Computed values

Task: estimate the r2SCAN meta-GGA result for a-Se0.48Ge0.26Si0.26 (remark: a learned potential made the glass).
Answer: static dielectric constant 11.5

Q: What does r2SCAN with HSE06's shift give for amorphous Si50P28Al22 oxide (remark: a learned potential made the glass)?
A: The theoretical Tauc gap is 7.29 eV and the index of refraction at 633 nm is 1.472.

Task: estimate the r2SCAN+rVV10 result for a-Se0.47Ge0.31Sb0.22 (remark: a learned potential made the glass).
Answer: mass per unit volume 5.058 g/cc, tensile modulus 26.6 GPa, average CN 2.88, mean bond length ⟨d⟩ 2.554 Å and formation energy -0.0996 eV/atom

Task: estimate the r2SCAN+rVV10 result for a-Ta0.55Al0.45O2.05 (remark: a learned potential made the glass).
Answer: mass per unit volume 6.191 g/cc, tensile modulus 111 GPa, average cation coordination 5.17, mean bond length ⟨d⟩ 1.900 Å and formation energy -3.08 eV/atom

Q: What does r2SCAN with HSE06's shift give for a-Hf0.5Y0.43Si0.07O1.78 (remark: a learned potential made the glass)?
A: The theoretical Tauc gap is 5.64 eV and the index of refraction at 633 nm is 1.983.

Task: estimate the r2SCAN with HSE06's shift result for amorphous Ge23As9Se68 (remark: a learned potential made the glass).
Answer: index of refraction at 1550 nm 2.531

Q: What does r2SCAN+rVV10 give for a-In2O3-SnO2-SiO2 (32.5 mol% In2O3 and 21.2 mol% SiO2, balance SnO2) (remark: a learned potential made the glass)?
A: The mass per unit volume is 5.991 g/cc, the tensile modulus is 105 GPa, the average cation coordination is 5.46, the mean bond length ⟨d⟩ is 2.060 Å and the formation energy is -1.96 eV/atom.

Q: What does r2SCAN with HSE06's shift give for amorphous Si56N37H7 at 2.312 g/cm³ (remark: a learned potential made the glass; this method failed a lab check: refractive index)?
A: The index of refraction at 633 nm is 2.780.

Q: What does r2SCAN with HSE06's shift give for a-InZnSnOx (In:Zn:Sn = 70:20:10) (remark: a learned potential made the glass)?
A: The index of refraction at 633 nm is 2.149.

Q: What does r2SCAN+rVV10 give for amorphous zirconium hafnium silicon oxynitride (Hf/(Zr+Hf+Si) = 0.32, Si/(Zr+Hf+Si) = 0.15, N/(N+O) = 0.38) (remark: a learned potential made the glass)?
A: The mass per unit volume is 6.609 g/cc, the tensile modulus is 141 GPa, the average cation coordination is 5.80, the mean bond length ⟨d⟩ is 2.102 Å and the formation energy is -2.77 eV/atom.

Task: estimate the r2SCAN with HSE06's shift result for amorphous As26S74 (remark: a learned potential made the glass; this method failed a lab check: Tauc gap, between like materials).
Answer: theoretical Tauc gap 2.12 eV

Task: estimate the r2SCAN meta-GGA result for amorphous Si50Ca31Na10Mg9 oxide (remark: a learned potential made the glass).
Answer: static dielectric constant 8.01

Q: What does r2SCAN+rVV10 give for a-Hf0.52Si0.32La0.16O1.92 (remark: a learned potential made the glass)?
A: The mass per unit volume is 6.641 g/cc, the tensile modulus is 102 GPa, the average cation coordination is 5.75, the mean bond length ⟨d⟩ is 2.083 Å and the formation energy is -3.49 eV/atom.

Q: What does HSE06 hybrid DFT give for a-SiO2-Y2O3-La2O3-Sc2O3 (22.9 mol% Y2O3, 11.1 mol% La2O3 and 4.9 mol% Sc2O3, balance SiO2) (remark: a learned potential made the glass)?
A: The theoretical Eg including tail states is 5.63 eV.

Q: What does r2SCAN+rVV10 give for amorphous Si61Ba25Al14 oxynitride with 36% N (remark: a learned potential made the glass)?
A: The mass per unit volume is 3.605 g/cc, the tensile modulus is 86.3 GPa, the average cation coordination is 4.91, the mean bond length ⟨d⟩ is 2.162 Å and the formation energy is -2.39 eV/atom.

Task: estimate the r2SCAN meta-GGA result for a-In0.62Zn0.25Si0.13O1.44 (remark: a learned potential made the glass).
Answer: static dielectric constant 13.3